HSE06 on r2SCAN geometries run on non-crystalline In–Ga–Zn oxide with [In]:[Ga]:[Zn] = 1:2:1, In atom (bonded to 6 O; 3.61 Å from the defect) at interstitial H (charge -1; as a hydroxyl; nearest metals Ga at 2.2 Å, Zn at 2.4 Å, Zn at 2.5 Å, Ga at 2.5 Å and Zn at 2.6 Å) (remark: such values missed their lab check, which had only other elements; a learned potential made the glass; metals trap two of the electrons, and in HSE06 such forms are almost never as stable as charge +1; includes a lasting rearrangement of the glass) finished: C_Q(¹¹⁵In) = 93 MHz
transition-state theory with Eckart tunneling on ωB97M-V//ωB97X-D3(BJ) run on gas-phase proton-transfer reaction IrF6 + CH3SH → Ir(CH3S)F5 + HF (remark: this method missed its lab check on rates; one step's saddle wasn't found in DFT; needs a change of spin, so may be far slower; strong spin-orbit coupling is left out) finished: log₁₀(k∞/cm³ molecule⁻¹ s⁻¹) at 100 °C for the quartet pathway = -13.2, log₁₀(k∞/cm³ molecule⁻¹ s⁻¹) at 200 °C for the quartet pathway = -13.1, log₁₀(k∞/cm³ molecule⁻¹ s⁻¹) at 300 °C for the quartet pathway = -12.9, log₁₀(k∞/cm³ molecule⁻¹ s⁻¹) at 400 °C for the quartet pathway = -12.8
DD-PBE0 on HSE06 geometries run on monoclinic ZrO2 (space group #14), tantalum–chlorine complex (TaZr–ClO), charge +1, spin 1/2, on the O site with 3 Zr at a mean 2.09 Å, about C1 symmetry, nucleus: Zr with 7 O at 2.04 to 2.32 Å, 4.0 Å from the atom with the most spin (remark: hardly checked against measurements for such a metal; the isotropic part is numerically unsure by about 3 MHz; the isotropic part lacks core polarization) finished: ⁹¹Zr isotropic hyperfine coupling constant = 4.54 MHz
HSE06 hybrid DFT run on near-interface In vacancy at Al2O3 on In-terminated InP(001), 9.4 Å into the InP from interface 2, the lower cation-terminated (001) face of InP against Al2O3, at a site bonded to 4 P (remark: one site in one model; shallow levels aren't counted; the defect moves or rebonds away from this site) finished: energetically favoured charge state with EF at the top of the InP valence band = 1 e, equilibrium charge state with EF at the conduction band edge of InP = -3 e
r2SCAN+rVV10 run on one H atom on free-standing graphene with a divacancy whose 4 rim atoms are replaced by N and O in turn, at the landing position finished: perpendicular distance to the sheet mid-plane = 0.00 Å, Bader charge on H = 0.57 e, PAW-sphere magnetic moment of H = 0.00 Bohr magnetons, d_min(guest H–sheet N) = 1.02 Å, maximum atomic displacement in the sheet = 0.06 Å, M_tot (spin) = 0.00 Bohr magnetons
r2SCAN meta-GGA run on NiSi2 (space group #225), interstitial iridium (Ir_i) (remark: not checked against measurements; it pushes an atom of Ni off its site) finished: dissolution energy of Ir, referenced to bulk Ir = 0.17 eV
HSE06 ΔSCF on HSE06+D3(BJ) geometries run on amorphous HfO2 film on a monolayer of WSe2, O atom (bonded to 4 Hf at 2.10 to 2.40 Å; 2.5 Å from the defect's centre; 3.1 Å into the amorphous HfO2 from the interface) at an O vacancy (charge 0; 4.2 Å into the amorphous HfO2 from the interface) in a stack (remark: atoms' shifts narrowly missed their lab check; one small model of the interface) finished: change in the same atom's O 1s binding energy on introducing the defect = 0.04 eV
RPBE//rev-vdW-DF2 run on reaction Ir(EtCp)(chd)* + O* → Ir(cyclo[C(CHCH3)CHCHCHCH])(chd)* + OH* on Ir(111) precovered with 5.0 O per nm², 1.61 nm² cell, chd: 1,3-cyclohexadiene (remark: the clean surface's cell may differ in width) finished: ETS(covered) − ETS(clean), both relative to the gas phase = 0.29 eV
HSE06-D3//r2SCAN+rVV10 run on EtSH adsorbed on bare amorphous HfO2, coverage 0.84 per nm², reacted: split into C2H5S (on Hf) and H (on O), 1 S-H bond opened (remark: not checked against measurements; one small patch, and a learned potential made the glass; other products may be lower) finished: reactive chemisorption energy, gas-phase reference (negative = exothermic) = -2.29 eV
HSE06 hybrid DFT run on 3C-SiC (space group #216), oxygen–carbon complex (OC–CSi), 3C polytype, charge +1, spin 1/2, about C3v symmetry, nucleus: O with 3 Si at 1.84 Å, part of the defect, 2.77 Å from the atom with the most spin finished: PAW-sphere p spin population of the atom = 0.003 electrons
HSE06+rVV10 on r2SCAN+rVV10 geometries run on isolated Zr atom on a suspended pristine InSe monolayer (remark: not checked against measurements; may not be converged; the highest hop lies on one face, not in the crossing; a lower state that displaces an atom of the sheet isn't counted) finished: permeation barrier across the sheet, referenced to the lowest-energy site = 1.93 eV
HSE06 ΔSCF run on HfO2/SiO2 on Si(001), O atom (bonded to 1 Si at 1.57 Å and 1 Hf at 1.99 Å with an angle of 127°; 2.5 Å from the defect's centre; 0.3 Å into the amorphous HfO2 from the SiO2/HfO2 interface nearest the channel's upper face) at an O vacancy (charge 0; 2.7 Å into the amorphous HfO2 from the SiO2/HfO2 interface nearest the channel's upper face) in a stack (remark: atoms' shifts narrowly missed their lab check; one small model of the interface) finished: change in the same atom's O 1s binding energy on introducing the defect = 0.03 eV
HSE06 hybrid DFT run on O at an interstitial site in amorphous Ga-Zn oxide (Ga:Zn = 2:1 at. ratio), site mean (remark: a learned potential made the glass; not checked against measurements; it may sooner change its charge at most sites; a lower hop is often missed) finished: lowest single-hop barrier (charge 0, the O-O bond passes to another pair of O) = 1.39 eV
DFT-LDA run on an NbOI2-type monolayer of ZrOI2, relaxed from a polar start (remark: not checked against measurements; it has no polar well) finished: lattice parameter along the metal-oxygen chain axis = 3.951 Å, unit-cell length along the halogen-bridged direction = 8.076 Å, thickness from atomic positions (z_max − z_min) = 4.15 Å, metal dimerisation, long minus short metal-metal distance across the halogen bridges = 0.001 Å
r2SCAN meta-GGA run on molybdenite (MoS2) (space group #194), oxygen–fluorine complex (OS–FS), 2H polytype, at the measured lattice, charge +1, C3v symmetry, atom: the defect's F, with 3 Mo and 1 O as neighbours finished: highest single-atom vibrational wavenumber with all other atoms frozen = 428 cm⁻¹, middle principal Einstein frequency of the atom with the rest of the lattice held fixed = 277 cm⁻¹, lowest vibrational wavenumber from the single-atom partial Hessian (all other atoms frozen) = 275 cm⁻¹
r2SCAN+rVV10 run on hexafluorobutadiene adsorbed on bare bixbyite Y2O3(111), coverage 0.52 per nm², reacted: split into 2 × F (on Y) and C4F4 (on O and Y), 2 C-F bonds opened (remark: not checked against measurements; other products may be lower) finished: reactive chemisorption energy, gas-phase reference (negative = exothermic) = -6.63 eV